Calculations on ordered W0.5Mo0.5Se2 [P-6m2, hexagonal] with r²SCAN+rVV10 yield an effective mass of conduction electrons within the a–b plane of 0.65 m_0 and a conduction-band effective mass along c of 0.95 m_0.
With r²SCAN, we obtain for xenotime-type LuPO4 an effective mass of conduction electrons within the a–b plane of 0.47 m_0 and a conduction-band effective mass along c of 0.51 m_0.
With r²SCAN+rVV10, we obtain for C2H4N3O4PZn [Pca21, orthorhombic] a conduction-band effective mass along c of 2.4 m_0, a me* along a of 3.1 m_0 and an electron effective mass along [010] of 3.2 m_0.
Calculations on UIBr2 [Cmcm, orthorhombic] with r²SCAN+rVV10 yield a me* along a of 0.25 m_0, an electron effective mass along [010] of 1.1 m_0 and a conduction-band effective mass along c of 1.2 m_0.
With r²SCAN+U, we obtain for Ba4Mn3O7(BO3) [Amm2, orthorhombic] a conduction-band effective mass along c of 0.43 m_0 and a me* along a of 0.51 m_0.
Calculations on C22H24N4O4Zn [P-1, triclinic] with r²SCAN+rVV10 yield a me* along a of 1.8 m_0.
Calculations on RbKSeS [P3m1, trigonal] with r²SCAN+rVV10 yield an effective mass of conduction electrons within the a–b plane of 1.3 m_0 and a conduction-band effective mass along c of 0.17 m_0.
With r²SCAN, we obtain for CsK2LiH4 [Cmcm, orthorhombic] a me* along a of 0.59 m_0, a conduction-band effective mass along c of 0.69 m_0 and an electron effective mass along [010] of 0.70 m_0.
Calculations on Li4Mn3V(PO4)4 [Pm, monoclinic] with r²SCAN+U yield an electron effective mass along [010] of 0.54 m_0, a conduction-band effective mass along c of 0.54 m_0 and a me* along a of 0.62 m_0.
Calculations on Rb2SnCl2F2 [I4/mmm, tetragonal] with r²SCAN+rVV10 yield an effective mass of conduction electrons within the a–b plane of 0.51 m_0 and a conduction-band effective mass along c of 1.5 m_0.
Calculations on TlFe2AuCl8 [P-1, triclinic] with r²SCAN+U+rVV10 yield an electron effective mass along an axis tilted 2 degrees from [1−10] of 7.1 m_0 and an electron effective mass along an axis tilted 6 degrees from [101] of 38 m_0.
Calculations on Rb2AgAuCl6 [I4/mmm, tetragonal] with r²SCAN+rVV10 yield an effective mass of conduction electrons within the a–b plane of 0.23 m_0.
With r²SCAN, we obtain for NaBiMoO4(SO4) [I-4] an effective mass of conduction electrons within the a–b plane of 1.7 m_0 and a conduction-band effective mass along c of 1.9 m_0.
Calculations on C28H24O4 [P-1] with r²SCAN+rVV10 yield an effective mass mn* for electrons 15° away from the a axis of 2.9 m_0 and an electron effective mass m* along a direction tilted 15° from the reciprocal axis b* of 10 m_0.
Calculations on C8H9NOS [P-1] with r²SCAN+rVV10 yield an electron mass 16° off the c-axis of 2.9 m_0, an effective mass of conduction electrons along a direction inclined 24° to the reciprocal lattice vector a* of 14 m_0 and an electron effective mass along an axis tilted 16 degrees from [11−1] of 19 m_0.
Calculations on Sr2BiInTe5 [Cmc21, orthorhombic] with r²SCAN+rVV10 yield a me* along a of 0.14 m_0, a conduction-band effective mass along c of 0.24 m_0 and an electron effective mass along [010] of 0.53 m_0.